Computed values

r2SCAN meta-GGA run on Ru2B3 [P63/mmc], (10-10) surface finished: E_surf = 2.67 J/m^2
r2SCAN meta-GGA run on monoclinic ZrTiVMn2Ni [Cm, no. 8] finished: modulus of elasticity in shear = 69 GPa, Young's modulus = 171 GPa
HSE06 hybrid DFT run on orthorhombic CsSeO2F [Pnma, no. 62] finished: calculated minimum direct band gap = 4.09 eV, calculated band gap with SOC = 4.09 eV
r2SCAN meta-GGA run on trigonal Ca2SnPF3 [P-3m1, no. 164] finished: volume per atom = 18.6 A^3/atom
r2SCAN meta-GGA run on tetragonal Mn4CoAu intermetallic [P42/mmc, no. 131] finished: volume per atom = 14.4 A^3/atom
r2SCAN+rVV10 run on monoclinic HfO(NO3)2 [P21/m, no. 11], NSP calculation finished: crystal density = 3.75 g/cm3, cohesion energy = 4.87 eV/atom
r2SCAN+U+rVV10 run on monoclinic vanadium molybdenum fluoride (VMoF8) [P21/c, no. 14] (remark: the magnetic order is undecided) finished: net magnetic moment μ = 0.00 μB per atom
r2SCAN meta-GGA run on NbMnCo [Imma] finished: crystal density = 8.57 g/cm3, cohesion energy = 4.87 eV/atom, Fermi-level density of states = 0.99 per eV per atom
r2SCAN meta-GGA run on orthorhombic yttrium iridium carbide (YIrC2) [Amm2, no. 38] finished: crystal density = 9.34 g/cm3, cohesion energy = 7.00 eV/atom, Fermi-level density of states = 0.23 per eV per atom
r2SCAN+rVV10 run on orthorhombic NiSi2S5 [Cmcm, no. 63] finished: net magnetic moment μ = 0.00 μB per atom
r2SCAN meta-GGA run on BeB9O13(OH)3 [P1] finished: volume per atom = 7.0 A^3/atom
r2SCAN meta-GGA run on ScAlB2O6 [C2/c] finished: crystal density = 3.90 g/cm3, decomposition energy (negative if stable) = 5 meV per atom, cohesion energy = 6.82 eV/atom